{"compound": "TlPbI3", "space_group": "No. 63", "system": "(001) slab, half a layer of TlI termination above I", "method": "r²SCAN+rVV10", "half the trace of the surface stress tensor (tensile positive) [N/m]": -0.1}
{"compound": "phenacite-type Zn2GeO4", "system": "(11-20) slab, O termination above 2 O", "method": "r2SCAN", "calculated surface bandgap E_g [eV]": 1.98}
{"compound": "KNbF6", "space_group": "No. 132", "system": "(001) slab, half a layer of K termination above 2 F, from the bulk band edges", "method": "HSE06", "ionisation energy [eV]": 10.0}
{"compound": "NASICON-type MnTi4(PO4)6", "system": "(0001) slab, Ti termination above 3 O", "method": "r²SCAN+U", "local magnetic moment of the topmost Mn atoms [μB]": 4.09}